DFT results

compound; space group; system; method; result
IrPTe; Pbca; T = 300 K; r²SCAN; "κL 25 W/mK; κL (isotopically pure) 27 W/mK; lattice thermal conductivity κL for 100 nm grains 11 W/mK; phononic thermal diffusivity 13 mm²/s; heat capacity at constant volume (Cv) 1.96 MJ/(m³ K); anharmonic phonon line width in % of frequency (heat-capacity-weighted average) 0.20"
CaCu3Fe2Sb2O12; Pn-3; T = 300 K; r2SCAN+U; "ω at 50% κph accumulation 75 1/cm; ω at 90% κph accumulation 160 1/cm"
Cu2ScAlO4; P-3m1; -; r²SCAN; "centroid of the Cu-projected phonon DOS 160 1/cm; centroid of the Sc-projected phonon DOS 310 1/cm; centroid of the Al-projected phonon DOS 360 1/cm; centroid of the O-projected phonon DOS 484 1/cm"
CsCu2Br3; Cmcm; electrons; HSE06+SOC; "Seebeck coefficient S at T = 900 K and doping concentration 1e+18 cm⁻³ -498 uV/K; Seebeck coefficient S at T = 900 K and doping concentration 1e+19 cm⁻³ -302 uV/K; Seebeck coefficient S at T = 900 K and doping concentration 1e+20 cm⁻³ -129 uV/K"